First-principles data

According to GGA-PBEsol, a neutral Mg_Hf center in MgHfO3 in R-3 (70-atom cell) has a M_tot per cell of 2 μB and a largest single-site spin moment (m_max) of 0.279 μB. At the r²SCAN level, a neutral Te vacancy (site 3 of 4) in Mo3VTe8 in P-6m2 (36-atom cell) shows a M_tot per cell of 5.065 μB and a largest single-site spin moment (m_max) of 1.261 μB. According to GGA-PBEsol, a Si_As center in Ca4AsS2Cl in I4/mmm (1 in 4) has a M_tot per cell of 0.949 μB and a largest single-site spin moment (m_max) of 0.388 μB. At the AK13 level, Nb substituting for Cu in stannite Cu2HgSiTe4 in I-42m (1 in 8) (remark: doubtful: the moment doesn't fit the electron count, so bands are partly filled on this k-mesh) shows a M_tot per cell of 1.488 μB and a largest single-site spin moment (m_max) of 1.018 μB. According to TASK, a neutral Va_Mo center (site 5 of 5) in Mo5S3Se7 in Cm (45-atom cell) (remark: doubtful: the moment doesn't fit the electron count, so bands are partly filled on this k-mesh) has a M_tot per cell of 0.997 μB and a largest single-site spin moment (m_max) of 0.183 μB. At the LDA level, a neutral Sb_i center in Ra2MgSb2 in Ibam (30-atom cell) (remark: doubtful: the moment doesn't fit the electron count, so bands are partly filled on this k-mesh) shows a M_tot per cell of 0.668 μB and a largest single-site spin moment (m_max) of 0.103 μB. At the LDA level, a neutral Va_F center in CsHgBiF6 in P312 (27-atom cell) shows a M_tot per cell of 1 μB. According to LDA, Bi substituting for Y (site 2 of 2) in Y2MnSnO6 in R3 (1 in 8) has a M_tot per cell of 20 μB and a largest single-site spin moment (m_max) of 4.710 μB. At the GGA-PBEsol level, Mn substituting for Si in Lu2SiO5 in P21/c (1 in 4) shows a M_tot per cell of 3 μB and a largest single-site spin moment (m_max) of 2.252 μB. According to r²SCAN+D3(BJ), Si substituting for Ga (site 3 of 8) in Ga8Te4Se3S in P1 (1 in 16) (remark: doubtful) has a M_tot per cell of 0.333 μB and a largest single-site spin moment (m_max) of 0.045 μB. At the HSE level, a Nb_Ti center in TiCoPtAl in R3m (1 in 8) (remark: doubtful) shows a M_tot per cell of 0.250 μB and a largest single-site spin moment (m_max) of 1.845 μB. At the r²SCAN level, a Cd_In center in InAl4P5 in I-4m2 (1 in 5) (remark: doubtful: the moment doesn't fit the electron count, so bands are partly filled on this k-mesh) shows a M_tot per cell of 0.834 μB and a largest single-site spin moment (m_max) of 0.066 μB. At the r²SCAN level, a neutral Mn vacancy in MnPt7 in I4/mmm (32-atom cell) (remark: doubtful) shows a M_tot per cell of 6.012 μB. At the GGA-PBEsol level, a neutral Pb_Se center (site 3 of 3) in Pb5SSe3Te in Cm (30-atom cell) (remark: doubtful: the moment doesn't fit the electron count, so bands are partly filled on this k-mesh) shows a M_tot per cell of 0.509 μB and a largest single-site spin moment (m_max) of 0.076 μB. At the LDA level, a neutral Va_Ga center (site 3 of 5) in InGa5AlSb7 in Cm (42-atom cell) (remark: doubtful: the moment doesn't fit the electron count, so bands are partly filled on this k-mesh) shows a M_tot per cell of 0.664 μB and a largest single-site spin moment (m_max) of 0.136 μB. At the GGA-PBEsol level, a neutral Li_i center in K2PdO2 in Cmc2_1 (30-atom cell) (remark: doubtful) shows a M_tot per cell of 0.216 μB and a largest single-site spin moment (m_max) of 0.288 μB. According to HISS, a neutral Ga_i center in Sr2MnGaO5 in Ima2 (36-atom cell) has a M_tot per cell of 17 μB and a largest single-site spin moment (m_max) of 3.764 μB. According to r²SCAN, a Li_Mo center (site 1 of 2) in α-NiMoO4 (1 in 4) has a M_tot per cell of 7 μB and a largest single-site spin moment (m_max) of 1.626 μB. At the rev-vdW-DF2 level, a Ga_Zn center in ilmenite-type ZnTiO3 in R-3 (1 in 8) shows a M_tot per cell of 0.998 μB and a largest single-site spin moment (m_max) of 0.126 μB. At the r²SCAN+rVV10 level, P substituting for O in BaB2PbO6 in R-3 (1 in 24) shows a M_tot per cell of 1 μB and a largest single-site spin moment (m_max) of 0.330 μB. According to r²SCAN, a neutral Va_H center (next to 6 H and 3 Lu) in trigonal LuH3 (24-atom cell) (remark: doubtful: the cell isn't fully relaxed) has a M_tot per cell of 0.125 μB and a largest single-site spin moment (m_max) of 0.008 μB. At the r²SCAN level, a neutral Va_In center (site 5 of 7) in In7N2PAs4 in Imm2 (28-atom cell) (remark: doubtful) shows a M_tot per cell of 0.469 μB and a largest single-site spin moment (m_max) of 0.121 μB. At the r²SCAN+rVV10 level, a neutral Va_As center (site 2 of 4) in Ga2Al5BAs8 in Fmm2 (32-atom cell) (remark: doubtful) shows a M_tot per cell of 1 μB. At the mBEEF level, a neutral H interstitial in LiF2H in P63/mmc (32-atom cell) shows a M_tot per cell of 1 μB and a largest single-site spin moment (m_max) of 0.409 μB.